rock-salt ScN (Fm-3m), +2.4% uniaxial strain along [110] by PBE → density of states within about 0.2 eV of the Fermi energy 0.020 states/eV per atom, strain energy 7.500 meV per atom, axial stress under uniaxial loading (tensile positive) 8.553 GPa
SnTiBa2O6 (Pmm2) by PBE (remark: doubtful) → direction-averaged hole mass mh (harmonic mean) 1.143 m_e
luzonite AlGa3As4 (P-43m) by HSE06+D3(BJ)-ATM → calculated direct band gap 1.640 eV; vs observed: Ga0.75Al0.25As (alloy, F-43m): band gap 1.81 eV (film, 300 K, direct, reflectivity)
PbZn2GeO6 (R3), using the Zn2SnGeO6 cell parameters by HSE06@PBE → calculated band gap 1.99 eV
In3GaAl3P7 (R3m) by MACE-MPA-0 (machine-learned potential) → second-order elastic constant C44 30.51 GPa
tetragonal tungsten disilicide (I4/mmm) by PBEsol → density 9.953 g/cm3, mean nearest-neighbour (NN) spacing 2.595 angstrom, unit-cell edge length a 3.201 angstrom, unit-cell parameter c 7.815 angstrom, W-site bond length averaged over the 10 nearest neighbours 2.609 angstrom; vs observed: density 9.88 g/cm³ (tetragonal MoSi2 type), a = 3.2, c = 7.81 Å (C11b)
NaCl-type cupric oxide, using the NiO cell parameters by PBE (remark: doubtful) → incompressibility 201 GPa
HfSi2CGe2 (P3m1) by PBE (remark: doubtful: the cells may differ in a second way, such as a distortion that only some of them made, so their differences needn't come from the stated change) → density of states within about 0.2 eV of the Fermi energy 0.411 states/eV per atom
Cu2AsCl (P-6m2), at 6 GPa by PBE+D3(BJ) → relative volume change -10.32 %
Al4Sb3As (P-43m) by HSE06 → calculated band gap 1.37 eV
TiNbCP (R3m) by PBEsol → lowest ω_opt(Γ) (< 0 if imaginary) 201.4 1/cm
In4Se3S (P3m1), biaxial ε∥ = -0.75%, (0001) plane by PET-MAD-S 1.6+D3(BJ) (machine-learned potential) → mean atomic volume 28.3 Å^3/atom
Ni5Pt3CoFe3 (Pmm2), (001) in-plane biaxial strain of -2.25%, no out-of-plane cell relaxation by PBE → net magnetic moment μ 1.22 μ_B/atom
low clinoenstatite magnesium metasilicate by PBE → direction-averaged hole mass mh (harmonic mean) 6.910 m_e
Y2Cl3Br3 (Pm) by PBEsol → ΔEf -2.20 eV atom⁻¹
GaIn2Se3, 2D sheet by WC → direction-averaged hole mass mh (harmonic mean) 3.012 m_e
BiScO3 (bismuth scandate) (R3m), using the BiRuO3 cell parameters by PBEsol → mean nearest-neighbour (NN) spacing 2.001 angstrom, Sc-site bond length averaged over the 6 nearest neighbours 2.023 angstrom
Na2H2SbI (Pm) by HSE06@PBE → calculated band gap 1.09 eV
Cd2Co4Sm (Fmmm) by PBE → ΔEf 0.13 eV atom⁻¹
HfTa2N3 (P-6) by MACE-MPA-0 (machine-learned potential) (remark: without LO-TO splitting) → maximum zone-center phonon frequency (no LO-TO splitting) 510 1/cm
CoMn (Pm-3m) by vdW-DF-cx → net magnetic moment μ 1.99 μ_B/atom
Zn2Na2CSe (P4mm) by PBEsol → Debye temperature from elastic wave velocities 294.4 K
PtTiSSe3 (P3m1) by RPBE (remark: doubtful: it includes the strain energy of another functional's geometry) → ΔEf -0.64 eV atom⁻¹
AlYIn2N4 (Cm) by PBE0 → calculated direct band gap 2.494 eV